DFT results

HISS+SOC predicts that an atomically thin sheet of rhombohedral Zr₂HfS₃Se₃ in R3 (3 ML) has a computed bandgap of 1.54 eV. In experiments on undoped TiZnO3 (R-3), the band gap is 3.06 eV. GGA-PBEsol gives substitutional Re on the Ti site (ReTi) in LiNbO3-type TiZnO₃ (site fraction 1/8) a computed maximum bandgap in the neighbourhood of the Fermi energy of 1.657 eV and a computed energy separation between the highest filled and lowest empty states of 0.522 eV. rVV10 gives substitutional Te on the I site (TeI) (site 3 of 3) in triclinic W₂O₃I₄ in P1̄ (site fraction 1/16) an energy of substitution of 1.17 eV. HSE06 predicts that a sheet of CoTeI in C2/m (3 layers) has an EA of 4.03 eV. BEEF-vdW predicts that a neutral Nb antisite on the W site (NbW) in trigonal titanium niobium tungsten nitride (TiNbWN₃) in P3m1 (24-atom simulation cell) has an electronic DOS in a window of about ±0.4 eV centered on the Fermi energy of 0.324 states/eV per atom. HISS gives a neutral Al-on-Mg antisite (16-fold site) in Mg5Al9 in R-3m (56-atom cell) an electronic DOS in a window of about ±0.4 eV centered on the Fermi energy of 0.344 states/eV per atom. r²SCAN+D3(BJ)-ATM predicts that GaAlP2 in P2/m has a volume per atom of 20.6 Å³ per atom. MACE-MPA-0 (machine-learned potential) predicts that hexagonal Pd-Ni compound PdNi₅ (112̄0) in P6̄m2 (6.3 Å thick film) has a γ_surf of 2.24 J m-2. r²SCAN+SOC gives a neutral vacant Zn site (Va_{Zn}) in tetragonal V-Pd-Zn compound VPd₂Zn in P4/mmm (32-atom simulation cell) an electronic DOS in a window of about ±0.4 eV centered on the Fermi energy of 0.678 states/eV per atom. MS-PBEl gives substitutional Ga on the Si site (GaSi) in orthorhombic Ba₂SiO₄ in Pnma (site fraction 1/4) (remark: doubtful: it includes the strain energy of another functional's geometry) an energy of substitution of 5.95 eV. r²SCAN predicts that a neutral vacant Zn site (VZn) in hexagonal cesium zinc arsenide (CsZnAs) in P6̄m2 (36-atom simulation cell, with respect to the elemental phases) has a defect formation enthalpy ΔHf of 2.20 eV. r²SCAN gives a neutral Sb antisite on the In site (SbIn) (site 1 of 3) in monoclinic Al₃In₃P₅Sb in Cm (36-atom simulation cell, with respect to the elemental phases) a defect formation enthalpy ΔHf of 2.08 eV. r²SCAN+D3(BJ)+SOC predicts that a neutral vacant In site (VIn) in tetragonal Ag-Zn-In compound Ag₉ZnIn₂ in P4/mmm (24-atom simulation cell, with respect to the elemental phases) (remark: doubtful: it includes the strain energy of another functional's geometry) has a defect formation enthalpy ΔHf of 1.16 eV. r²SCAN gives cubic barium lanthanum ruthenium sulfide (Ba₂LaRuS₆) in Fm3̄m (remark: not the ground state; doubtful) a highest spin moment of any atom of 1.558 μ_B. GGA-PBEsol gives a slab cut parallel to the (010) plane of Ni₃AsS (approximately 13 Å thick, indexed in the ordered unit cell, with Se on the outermost S sites) an avg. NN distance rNN of 2.237 angstrom, a vertical height h between the lowest and highest atoms of 11.59 angstrom and a distance from a substituent to the closest unsubstituted atom of the slab of 2.296 angstrom. GGA-PBEsol gives Ca substituting for Pt (4-fold site) in Pt2Si in P31m (1 in 18) an electronic DOS in a window of about ±0.4 eV centered on the Fermi energy of 0.301 states/eV per atom.